DFT results

tetragonal rutile tin dioxide, Se substituting for O, neutral charge state, relaxed off-site Se, defect density 1e20 cm^-3 by PBEsol (partly with r²SCAN force constants) + T-matrix and Boltzmann transport (remark: the same calculation in r2SCAN missed its lab check) => average inverse relaxation time for phonon-defect scattering at 1.5 THz 2.4 ns⁻¹, average inverse relaxation time for phonon-defect scattering at 2 THz 15 ns⁻¹, average inverse relaxation time for phonon-defect scattering at 3 THz 80 ns⁻¹, average inverse relaxation time for phonon-defect scattering at 4 THz 73 ns⁻¹, average inverse relaxation time for phonon-defect scattering at 6 THz 83 ns⁻¹, average inverse relaxation time for phonon-defect scattering at 8 THz 130 ns⁻¹
monoclinic gallium oxide, Si interstitial defect, 1×10²⁰ cm⁻³ of defects in the +4 charge state, neglecting phonon-carrier scattering by r²SCAN + T-matrix and Boltzmann transport (remark: this method missed its lab check on dopants that give free carriers; the defect's scattering is probably a little low; the longest shear waves are probably too slow; rough, as a distortion around the defect is nearly unstable) => average inverse relaxation time for phonon-defect scattering at 1 THz 370 ns⁻¹
zinc oxide, Mg interstitial defect, 1×10²⁰ cm⁻³ of defects in the +2 charge state, neglecting phonon-carrier scattering by HSE06 (partly with r²SCAN force constants) + T-matrix and Boltzmann transport (remark: the same calculation in r2SCAN missed its lab check on dopants that give free carriers; the defect's scattering is probably a little low; the longest shear waves are probably too slow; rough, as an atom is too loosely held to be harmonic) => average inverse relaxation time for phonon-defect scattering at 0.5 THz 43 ns⁻¹, average inverse relaxation time for phonon-defect scattering at 1 THz 6.4 ns⁻¹
4H-silicon carbide, Ir substituting for C, 4H structure, iridium relaxes away from the quasi-cubic carbon site, net charge -1, 1 × 10^20 defects/cm^3, ignoring scattering by free carriers by HSE06 (partly with r²SCAN force constants) + T-matrix and Boltzmann transport (remark: the same calculation in r2SCAN missed its lab check on dopants that give free carriers; the defect's scattering is probably a little low; from a small supercell, whose images affect the defect strongly) => average inverse relaxation time for phonon-defect scattering at 2 THz 6.5 ns⁻¹, average inverse relaxation time for phonon-defect scattering at 3 THz 180 ns⁻¹, average inverse relaxation time for phonon-defect scattering at 4 THz 640 ns⁻¹, average inverse relaxation time for phonon-defect scattering at 6 THz 98 ns⁻¹, average inverse relaxation time for phonon-defect scattering at 8 THz 120 ns⁻¹, average inverse relaxation time for phonon-defect scattering at 12 THz 140 ns⁻¹